Simulation summary

Within HSE06 ΔSCF on r2SCAN+rVV10 geometries, a surface Zr atom (bonded to 6 O and H, and to C of the adsorbate; 1.5 Å below the adsorbate-free surface's top heavy atom) beside intact adsorbed Hf(NEtMe)4 on bare monoclinic ZrO2(-111) (coverage 0.75 per nm²) (remark: its lab check passed, but had no case like this; less sure, as electrons probably drifted into a level that the hole pulls down; less sure for a transition metal in a compound) is found to have a XPS chemical shift of Zr 3d5/2 from the substrate component of -0.04 eV. Within transition-state theory on r2SCAN+rVV10, MoCl5 adsorbed on a full inhibitor layer of acetic acid (bound by AcOH → C2H3O2* + ½ H2; 6.8 per nm²), less one molecule per cell, on bare Co(0001) (1.47 nm² cell) (remark: not checked against measurements; it binds more strongly between the inhibitors; the adsorbed precursor is ionized, so this holds only at about one per cell; with estimated vibrations) is found to have an activation energy for molecular desorption from the Arrhenius equation at 400 °C of 1.77 eV, a log10 A (s⁻¹), molecular desorption, 400 °C of 16.8, a log10 of the rate coefficient for molecular desorption in s⁻¹ at 250 °C of -0.2, a log10 of the rate coefficient for molecular desorption in s⁻¹ at 400 °C of 3.6 and a log10 of the rate coefficient for molecular desorption in s⁻¹ at 550 °C of 6.0. Within PBEsol on HSE06 geometries, lanthanum incorporated on the hafnium sublattice in monoclinic HZO (HfZrO4) (space group Pc, monoclinic) (polar orthorhombic phase, Hf and Zr in alternate (001) planes, charge +1, spin 1, about C1 symmetry, nucleus: Zr with 7 O at 2.03 to 2.28 Å, 7.62 Å from the atom with the most spin) (remark: a lower, rearranged state exists; the defect's images may have set the spin's place; the isotropic part is numerically unsure by about 3 MHz; the isotropic part lacks core polarization) is found to have an isotropic ⁹¹Zr HFCC of -3.98 MHz. Within r2SCAN+rVV10, AlMe2Cl adsorbed on hydroxylated monoclinic HfO2(-111), with 2.3 terminal OH and 2.3 bridging OH per nm² (non-dissociative adsorption, θ = 0.76 nm⁻²) is found to have a length of the shortest adsorbate-to-surface Cl-Hf bond of 2.68 angstrom, a length of the shortest adsorbate-to-surface Al-O bond of 1.82 angstrom, a largest-magnitude change in Al-Cl bond length on adsorption (signed) of 0.163 angstrom and a largest-magnitude change in Al-C bond length on adsorption (signed) of 0.040 angstrom. Si dangling bond back-bonded to two Si and one O near the interface of the HfO2/SiO2/Si(001) stack (0.6 Å into the Si from interface 1, the upper (001) face of Si against SiO2, total charge 0, reaction: Si• + H2S → Si-SH + H) was studied in DFT-r2SCAN (remark: one path at one site in one model; the released atom ends up bonded, not free; more than one step, with one saddle converged; not checked against measurements), where its transition-state energy relative to the isolated neutral dangling bond and gas-phase H2S equals 1.00 eV. a single Cu adatom on Ta(110) with Pt in a quarter of its top layer was studied in DFT-PBEsol (remark: the same calculation in r2SCAN+rVV10 missed its lab check on metal adatoms; the added element's arrangement is assumed), where its adsorption energy relative to the free atom (negative = bound) equals -3.815 eV. Within PBE0-D3(BJ)//ωB97X-D3(BJ), gaseous SiF2(NHtBu) (name: (tert-butylamido)difluorosilicon) (remark: not checked against measurements) is found to have an IE_v of 8.30 eV, an adiabatic ionization potential of 7.10 eV, a vertical EA of 0.77 eV, an adiabatic electron affinity of 1.59 eV and an anion vertical detachment energy of 2.43 eV. A Zn atom (neighbours O at 1.98, 1.99 and 2.02 Å; H at 1.93 Å; nearest metal Ga at 2.92 Å; 1.77 Å from the defect) at an O vacancy holding one H (charge 0; as H on metal; the missing O was bonded to 2 Ga and 1 Zn; nearest metals Zn at 1.8 Å, Ga at 1.9 Å, Ga at 2.1 Å, Zn at 3.4 Å and Ga at 3.5 Å) in amorphous GaZnO_x (Ga/Zn = 1/1) was studied in DFT-r2SCAN (remark: not checked against measurements; a learned potential made the glass; the isotropic part lacks core polarization; this form is never the stable one in HSE06), where its isotropic ⁶⁷Zn hyperfine coupling constant equals 64.7 MHz, its smallest-magnitude principal component of the zinc-67 hyperfine interaction equals 59.7 MHz, its principal ⁶⁷Zn hyperfine coupling constant of intermediate magnitude equals 61.1 MHz and its principal ⁶⁷Zn hyperfine coupling constant of largest magnitude equals 73.5 MHz. The reaction Si-H* + Si2Cl6 → Si-Cl* + SiH(SiCl3)Cl2 (ligand's swap with surface hydrogen; SiCl3 = trichlorosilyl) on hydrogen-passivated Si(100)-2×1 surface with one H bonded to each dimer Si atom (computational cell spanning 1.18 nm^2) was studied in transition-state theory on r2SCAN+rVV10 (remark: not checked against measurements), where its log10 of the gas-surface reaction rate per available site (s⁻¹) at a reactant partial pressure of 1 Torr and 100 °C equals -14.4, its log10 of the gas-surface reaction rate per available site (s⁻¹) at a reactant partial pressure of 1 Torr and 200 °C equals -11.3, its log10 of the gas-surface reaction rate per available site (s⁻¹) at a reactant partial pressure of 1 Torr and 300 °C equals -9.2, its log10 of the gas-surface reaction rate per available site (s⁻¹) at a reactant partial pressure of 1 Torr and 400 °C equals -7.7, its log10 of the rate constant (s⁻¹) for reaction from the adsorbed state at 100 °C equals -7.7 and its log10 of the rate constant (s⁻¹) for reaction from the adsorbed state at 200 °C equals -3.4. Within CCSD(T)//ωB97X-D3(BJ), the gas-phase dissociative electron attachment e⁻ + PdCp → Pd⁻ + Cp (remark: not checked against measurements; a structure keeps a stray imaginary mode) is found to have a thermodynamic threshold energy at 0 K of 1.44 eV. Within B2GP-PLYP-D3(BJ)//ωB97X-D3(BJ), the gas-phase dissociative electron attachment e⁻ + TeO2Br2 → TeO2Br⁻ + Br (remark: not checked against measurements) is found to have a thermodynamic threshold energy at 0 K of -2.75 eV. The reaction O-H* + Ru(dmpd)2 → O-Ru(dmpd)* + Hdmpd (Ru(dmpd)2 = bis(2,4-dimethylpentadienyl)ruthenium) on amorphous WO3 with an OH density of 4.1 nm⁻², as a model of native W oxide (1.46 nm² periodic slab model) was studied in optB88-vdW//r2SCAN+rVV10 (remark: r2SCAN+rVV10 missed its lab check on barriers; a lower path may exist; one patch of a glass that a learned potential made; the saddle may be that of another motion), where its ΔE‡ (from the adsorbed state) equals 0.37 eV and its ΔETS (vs. separated reactants) equals -0.98 eV. Within LDA on r2SCAN+rVV10 geometries, a vacuum-separated HfO2 (001) slab containing 6 cation layers and constructed from the monoclinic structure (space group P21/c) (2×1 cell, bare, doped with 1 Ti for Hf per 53 Å² cell, dopants in the outermost cation layer) (remark: not checked against measurements) is found to have an E_sol vs. TiO2 (rutile, consumed) and HfO2 (monoclinic, released) of -0.285 eV per Ti and a doping-induced change in the vacuum level difference (dopant-side surface minus opposite surface) of 0.03 eV. MoOI4(ads) → MoI4(ads) + O(ads) on tetragonal MoSi2(110) (Mo/Si termination) was studied in rev-vdW-DF2 (remark: this method puts whole depositions too far uphill), where its reaction energy with each species adsorbed separately equals -0.54 eV. w-AlN with 6.25% Zr and 2.08% compensating vacancies on the cation sublattice (film orientation (0001), +1% biaxial strain, Al44Zr3N48 simulation cell, one quasi-random structure) was studied in r2SCAN+rVV10 (remark: this method missed its lab check), where its high-frequency relative permittivity ε∞ perpendicular to c equals 4.47 and its ion-clamped dielectric constant parallel to c equals 4.68. Ni segregated at the Σ5 (310)[001] symmetric tilt grain boundary in bcc Mo (replacing Mo at the most open boundary site, coverage of one solute atom per 0.78 nm²) was studied in DFT-r2SCAN (remark: this method missed its lab check), where its ΔE_seg (bulk Mo substitutional reference, negative = exothermic segregation) equals -0.46 eV. Within ωB97X-D3(BJ), gaseous AlH2(NHMe) (name: dihydrido(methylamido)aluminium) is found to have a Hirshfeld atomic charge of Al of 0.50 e, a partial charge (Hirshfeld) per terminal H on the central Al of -0.16 e and a Hirshfeld charge on the methylamido ligand of -0.18 e. the gas-phase dissociative electron attachment e⁻ + TaCl4(OEt) → TaCl3(OEt) + Cl⁻ was studied in PBE0-D3(BJ)//ωB97X-D3(BJ) (remark: not checked against measurements), where its thermodynamic threshold energy at 0 K equals 0.38 eV. wurtzite AlN with Y on 16.7% of the cation sites ((0001) film at -3% biaxial strain, one quasi-random Al40Y8N48 cell) was studied in DFT (LDA) (remark: the same calculation in r2SCAN+rVV10 missed its lab check), where its high-frequency relative permittivity ε∞ perpendicular to c equals 5.07 and its ion-clamped dielectric constant parallel to c equals 5.26. Within DFT-r2SCAN, rhenium incorporated on the germanium sublattice in zinc blende GeSi (ordered structure, -1 charge state) is found to have a diagonal element of the isotropic on-site force-constant matrix of Re of 22.6 eV/Å². Within r2SCAN+rVV10, perovskite-structured BaZrO3 (R-3c film in (111) orientation, strained +2% along both in-plane directions, a ≤ b ≤ c in the pseudocubic basis) (remark: this method missed its lab check; r2SCAN+rVV10 missed a lab check of how strain shifts anatase's soft mode) is found to have a polar soft-mode frequency ωSM along a of 92 1/cm, a soft-mode frequency along the b axis of 92 1/cm, a c-axis soft-mode frequency of 92 1/cm, a soft-mode share of the a-axis lattice permittivity of 0.43, a fractional soft-mode contribution to ε_ion along b of 0.33 and a soft-mode dielectric strength normalised to the sum over all polar phonons (E ∥ c) of 0.33. [NbO(O2)(OH)(H2O)3]⁰(aq) (pentagonal bipyramidal, singlet, ligand bound by 2 O; ligand, in any protonation state: peroxide) was studied in ωB97M-V/SMD//B3LYP-D4 with 12 explicit outer waters, where its combined IAO charge of all outer-sphere H2O molecules equals 0.12 e. Iron incorporated on the gallium sublattice in beta-gallium(III) oxide (charge 0, spin 5/2, on the Ga site with 6 O at a mean 2.00 Å, about Cs symmetry, nucleus: Ga with 4 O at 1.83 to 1.86 Å, 3.3 Å from the atom with the most spin, mean of 2 alike) was studied in DD-PBE0 on HSE06 geometries (remark: the isotropic part lacks core polarization), where its ⁶⁹Ga isotropic hyperfine coupling equals 4.88 MHz and its dipolar hyperfine coupling T(⁶⁹Ga) (A∥ = A_iso + 2T) equals 0.73 MHz. the gas-phase dissociation tBuCl → tBu + Cl (parent molecule: tert-butyl chloride) was studied in B2GP-PLYP-D3(BJ)//ωB97X-D3(BJ) (remark: not checked against measurements), where its bond dissociation energy (BDE) at 0 K equals 3.51 eV. Be on C's site in 4H-SiC (space group P63mc) (on the quasi-cubic site of C, net spin 0 μB at charge +4 and 1 μB at charge +3) was studied in r2SCAN + one-dimensional multiphonon theory with HSE06 coupling (remark: it has rearranged away from the named sites; an unsure charge correction; the repulsion is overstated; such values missed their lab check badly, and real capture can be far faster), where its hole capture cross section by direct multiphonon emission at 300 K for the defect in charge state +3 equals 5.9e-22 cm². Within transition-state theory on ωB97M-V//r2SCAN+rVV10, the ligand transfer F* + GaCl3 → Cl* + GaFCl2, which hands Cl to a top Zn atom (originally bonded to 4 F and 1 O) on fluorinated wz-ZnO(10-10), 11.9 F nm⁻² (in-plane supercell area: 1.34 nm2) (remark: r2SCAN+rVV10 missed its lab check on barriers; a higher saddle may lie on the way; a lower path may exist; a surface atom is also pulled from its site; the barrier may be largely the molecule's release from another site; the products lie above the transition state; the surface is metastable, as it has a lower form) is found to have a base-10 logarithm of the forward rate per unoccupied site in s⁻¹, from the gas at 1 Torr, 250 °C of 4.5, a base-10 logarithm of the forward rate per unoccupied site in s⁻¹, from the gas at 1 Torr, 350 °C of 4.0, a log10 of the rate constant (s⁻¹) from the adsorbed state at 150 °C of 4.0, a log10 of the rate constant (s⁻¹) from the adsorbed state at 250 °C of 5.8 and a log10 of the rate constant (s⁻¹) from the adsorbed state at 350 °C of 7.1. An O atom (bonded to 3 In; 3.89 Å from the defect) at interstitial H (charge -1; as a hydroxyl; nearest metals In at 2.5 Å, In at 2.7 Å, In at 2.7 Å, In at 2.7 Å and In at 2.8 Å) in amorphous InGaO_x (In/Ga = 3/1) was studied in DFT-r2SCAN (remark: such values missed their lab check; a learned potential made the glass; it may ionize in a larger cell; metals trap two of the electrons, and in HSE06 such forms are almost never as stable as charge +1), where its ¹⁷O quadrupolar coupling constant C_Q equals 3.63 MHz and its quadrupole asymmetry parameter η equals 0.64. A Mo atom (bonded to 6 C) of intact adsorbed Mo(CO)6 on bare TiN(100) (coverage 0.86 per nm²) was studied in RPBE ΔSCF on r2SCAN+rVV10 geometries (remark: not checked against measurements; less sure for a transition metal in a compound), where its Mo 3d5/2 binding energy plus the adsorbate-free surface's work function minus the 3d5/2 binding energy of Mo bonded to 6 C in gaseous molybdenum hexacarbonyl equals -3.39 eV. The reaction MoOCl4 → MoOCl3* + Cl* at a full inhibitor layer of acetic acid (bound by AcOH → C2H3O2* + ½ H2; 7.4 per nm²) on bare W(110) surface (1.48 nm² periodic slab model) was studied in rev-vdW-DF2//r2SCAN+rVV10 (remark: not checked against measurements; the inhibitors move aside, over an unknown barrier), where its energy change of reaction from isolated reactants to adsorbed products equals -0.69 eV. Within transition-state theory on ωB97M(2)//PBE0-D3(BJ), the gas-phase reaction Si(OMe)4 → SiH(OMe)3 + HCHO (remark: not checked against measurements) is found to have a log10 of the first-order rate coefficient at the high-pressure limit, in s⁻¹, at 200 °C of -23.1, a log10 of the first-order rate coefficient at the high-pressure limit, in s⁻¹, at 300 °C of -16.8 and a log10 of the first-order rate coefficient at the high-pressure limit, in s⁻¹, at 400 °C of -12.2. the Ca + I system (two neutral atoms in free space) (lowest electronic state found, positive when I carries the partial positive charge) was studied in scalar-relativistic r2SCAN, where its dipole moment at R = 0.6 Å equals -3.77 D, its dipole moment at R = 0.7 Å equals -2.00 D, its dipole moment at R = 0.8 Å equals -2.52 D, its dipole moment at R = 0.9 Å equals -2.80 D, its dipole moment at R = 1 Å equals -2.76 D and its dipole moment at R = 1.1 Å equals -0.20 D. bond cleavage in CNH* yielding CN* and H* on the Mo/N-terminated (001) facet of β-phase Mo2N was studied in harmonic transition-state theory on optB88-vdW//rev-vdW-DF2 (remark: the same calculation in rev-vdW-DF2 missed its lab check on barriers; the program warned about an electronic state), where its log10(k1/s⁻¹), forward step, T = 200 °C equals 5.7, its log10(k1/s⁻¹), forward step, T = 300 °C equals 7.1 and its log10(k1/s⁻¹), forward step, T = 400 °C equals 8.0.